Calculated properties

Compound & Case & Method & Remark & Result \\
\hline
InGaZnO$_{4}$ in the amorphous phase & O atom (bonded to 2 In and 1 Ga at 1.85 to 2.08 Å), defect-free quenched configuration #8 & r²SCAN with semicore states & such values missed their lab check; a learned potential made the glass & ¹⁷O quadrupole coupling C_Q (eQV_zz/h) 4.54 MHz \\
amorphous Ga2O3 & O atom (bonded to 3 Ga at 1.87 to 1.97 Å) (the 2nd highest in coupling of 3 such), defect-free, quenched sample 2 & r²SCAN with semicore states & such values missed their lab check; a learned potential made the glass & ¹⁷O quadrupole coupling C_Q (eQV_zz/h) 5.96 MHz \\
amorphous In-Ga-Zn oxide (In:Ga:Zn = 4:2:3) & O atom (bonded to 2 In and 1 Ga; 2.87 Å from the defect) at an O vacancy (charge +2; the missing O was bonded to 2 In and 2 Zn; nearest metals In at 2.2 Å, Zn at 2.3 Å, Zn at 2.4 Å, In at 2.5 Å and In at 3.4 Å) & r2SCAN meta-GGA & such values missed their lab check; a learned potential made the glass & ¹⁷O quadrupole coupling C_Q (eQV_zz/h) 5.55 MHz; EFG asymmetry parameter η 0.28 \\
amorphous In-Zn mixed oxide with a molar In-to-Zn ratio of 1:3 & O atom (bonded to 1 In and 3 Zn at 1.88 to 2.19 Å), defect-free quenched configuration #4 & r²SCAN with semicore states & such values missed their lab check; a learned potential made the glass & ¹⁷O quadrupole coupling C_Q (eQV_zz/h) 2.91 MHz \\
amorphous Ga-Zn mixed oxide with a molar Ga-to-Zn ratio of 1:2 & O atom (bonded to 4 Zn at 1.91 to 2.15 Å), defect-free quenched configuration #2 & HSE06 on r²SCAN geometries & such values missed their lab check; a learned potential made the glass & ¹⁷O quadrupole coupling C_Q (eQV_zz/h) 3.94 MHz \\
amorphous Ga-Zn mixed oxide with a molar Ga-to-Zn ratio of 1:1 & O atom (bonded to 3 Ga; 3.23 Å from the defect) at an O vacancy (charge 0; the missing O was bonded to 2 Ga and 1 Zn; nearest metals Ga at 1.4 Å, Zn at 1.8 Å, Ga at 2.1 Å, Ga at 3.3 Å and Zn at 3.3 Å) & LAK on r²SCAN geometries & such values missed their lab check; a learned potential made the glass & ¹⁷O quadrupole coupling C_Q (eQV_zz/h) 5.09 MHz \\
amorphous In-Ga-Zn oxide (In:Ga:Zn = 5:1:6) & O atom (bonded to 3 In and 1 Zn at 1.95 to 2.30 Å), defect-free, quenched sample 1 & LAK on r²SCAN geometries & such values missed their lab check; a learned potential made the glass & ¹⁷O quadrupole coupling C_Q (eQV_zz/h) 2.76 MHz \\
amorphous In-Zn mixed oxide with a molar In-to-Zn ratio of 1:1 & O atom (bonded to 3 In and 1 Zn; 3.32 Å from the defect) at an O vacancy (charge +2; the missing O was bonded to 3 In and 2 Zn; nearest metals In at 2.0 Å, In at 2.4 Å, Zn at 2.5 Å, Zn at 2.7 Å and In at 2.7 Å) & HSE06 on r²SCAN geometries & such values missed their lab check; a learned potential made the glass; the sign means little, as η is near 1 & ¹⁷O quadrupole coupling C_Q (eQV_zz/h) -3.81 MHz \\
amorphous In-Ga mixed oxide with a molar In-to-Ga ratio of 1:1 & O atom (bonded to 1 In and 2 Ga; to 1 In and 3 Ga without the defect; 2.75 Å from the defect) at an O vacancy holding one H (charge -1; as H on metal; the missing O was bonded to 3 In and 1 Ga; nearest metals In at 2.0 Å, Ga at 2.1 Å, In at 2.2 Å, In at 2.4 Å and Ga at 3.2 Å) & r2SCAN meta-GGA & such values missed their lab check; a learned potential made the glass; it may ionize in a larger cell; metals trap two of the electrons, and in HSE06 such forms are almost never as stable as charge +1 & ¹⁷O quadrupole coupling C_Q (eQV_zz/h) 3.29 MHz; EFG asymmetry parameter η 0.65 \\
amorphous In-Ga mixed oxide with a molar In-to-Ga ratio of 1:2 & O atom (bonded to 1 In and 2 Ga; 2.74 Å from the defect) at interstitial H (charge -1; as H on metal; nearest metals Ga at 1.8 Å, In at 1.9 Å, In at 2.7 Å, Ga at 2.9 Å and Ga at 3.4 Å) & LAK on r²SCAN geometries & such values missed their lab check; a learned potential made the glass; usually not the lowest form at this charge & ¹⁷O quadrupole coupling C_Q (eQV_zz/h) 3.23 MHz \\
amorphous In-Ga-Zn oxide (In:Ga:Zn = 1:2:1) & O atom (bonded to 3 In and 1 Zn at 1.98 to 2.27 Å), defect-free, quenched sample 1 & r2SCAN meta-GGA & such values missed their lab check; a learned potential made the glass & ¹⁷O quadrupole coupling C_Q (eQV_zz/h) -1.48 MHz; EFG asymmetry parameter η 0.74 \\
amorphous In-Ga mixed oxide with a molar In-to-Ga ratio of 2:1 & O atom (bonded to 3 In and 1 Ga; 3.55 Å from the defect) at interstitial H (charge +1; as a hydroxyl; nearest metals Ga at 2.4 Å, In at 2.7 Å, Ga at 2.8 Å, Ga at 3.0 Å and In at 3.2 Å) & HSE06 on r²SCAN geometries & such values missed their lab check; a learned potential made the glass & ¹⁷O quadrupole coupling C_Q (eQV_zz/h) -3.36 MHz \\